Within DD-PBE0, C16H22Br6F2Sb2Sn in P-1, triclinic is found to have a computed lowest direct bandgap of 3.470 eV.

Within GW (G0W0 from r2SCAN), ZrTeSe4 in C2/m (+3% biaxial strain in the (100) plane) is found to have a computed lowest direct bandgap of 0.927 eV.

CsCl-type TlBr in Pm-3m, cubic was studied in GLLB-SC, where its computed lowest direct bandgap equals 3.708 eV. Experimentally, it has a smallest direct gap of 3.02 eV.

C16H11ClO in P1, triclinic ((001) biaxial strain, ε = -0.5%) was studied in CAM-B3LYP, where its computed lowest direct bandgap equals 5.775 eV.

C7H6N4Se3 in P-1, triclinic (with the lattice vectors of C7H6N4S3) was studied in GW (G0W0 from PBEsol), where its computed lowest direct bandgap equals 2.933 eV.

Within DFT (PBEsol), NbTaO5 in Immm, orthorhombic is found to have a computed lowest direct bandgap of 2.042 eV.

Pb2Se3 in C2/c, monoclinic was studied in hybrid DFT (HSE06), where its computed lowest direct bandgap equals 0.978 eV.

Within hybrid DFT (HSE06), orthorhombic AgCNS in Pnnm, orthorhombic ((001) biaxial strain, ε = +1%) is found to have a computed lowest direct bandgap of 3.560 eV.

SO2Cl2 in Fdd2, orthorhombic was studied in r2SCAN+D3(BJ) (remark: doubtful: it relaxed to a cell whose proportions differ from the given one's by over 8%), where its computed lowest direct bandgap equals 4.407 eV.

Within hybrid DFT (HSE06), rh-In2O3 (-3% [1-100] uniaxial strain) is found to have a computed lowest direct bandgap of 2.745 eV, a strain energy Es of 7.663 meV/atom and a uniaxial stress (tension positive) of -6.228 GPa. When unstrained In2O3 (Ia-3) is measured, the band gap is 2.6 eV.

A freestanding sheet of C3NH5Br was studied in rev-vdW-DF2, where its computed lowest direct bandgap equals 3.932 eV.

Ba2AsTaO6 in Fm-3m was studied in DFT (PBEsol), where its computed lowest direct bandgap equals 2.192 eV.

AuScO2 in R-3m (on the lattice of AgScO2) was studied in GW (G0W0 from PBE), where its computed lowest direct bandgap equals 3.049 eV.

Within hybrid DFT (HSE06), AlScLa2Se6 in Fm-3m, cubic is found to have a computed lowest direct bandgap of 1.253 eV.

C2H14F4O5SZr in P-1, triclinic was studied in HSE06+D3(BJ), where its computed lowest direct bandgap equals 6.260 eV.

Within DD-r2SCANH, As2TeSeBr2 in Pm is found to have a computed lowest direct bandgap of 1.456 eV.